## m-HfO2, pair made of strontium substituting for hafnium and an interstitial hydrogen atom, spin state with total moment 1 μB for defect charge 0 and 0 μB for defect charge -1
r2SCAN results
remark: one charge is never the lowest (negative U); the host also self-traps holes; such energies were too low in their lab check
vertical optical ionization energy, hole to the valence band, initial charge state 0: 1.69 eV